Simulation summary

La₂Se₃ (lanthanum(III) selenide) (R3̄c); HSE06; theoretical bandgap: 3.16 eV [measured: La2Se3 (I-43d): band gap = 2.3 eV]
GaB₄P₄Sb (I4̄); HSE06; theoretical bandgap: 1.69 eV
Ge₆SiC (R3m), +0.5% uniaxial deformation along [0001]; GFN1-xTB (tight binding); theoretical bandgap: 0.00 eV
Ta₂Ba₂O₇ (Imma), [001]–[010] shear strain: +3.6%; GW (G0W0@HSE06); theoretical bandgap: 4.93 eV
Ga₅AuZr₃ (P6̄2m); r2SCAN; theoretical bandgap: 0.00 eV
TiMo₂Te₆ (R3̄); HSE06; theoretical bandgap: 0.00 eV
ordered MgS₀.₅Te₀.₅ (P3m1); PBE0; theoretical bandgap: 3.03 eV
ZnPdPtZr (Imm2), fixed ZrPtNiZn cell; HSE06; theoretical bandgap: 0.00 eV
MnIr4 (I4/m); r2SCAN (remark: not the ground state); theoretical bandgap: 0.00 eV
ordered Rb₀.₅Li₀.₅Br (Immm), uniaxially strained by +1.5% along [100], zero transverse strain; vdW-DF2; theoretical bandgap: 3.82 eV
In6PSb5 (C222), at 0.5 GPa; HSE06; theoretical bandgap: 0.41 eV
BiIn₂LaTe₄ (P2/m), under biaxial strain of +1.2% in the (001) plane; HSE06; theoretical bandgap: 0.00 eV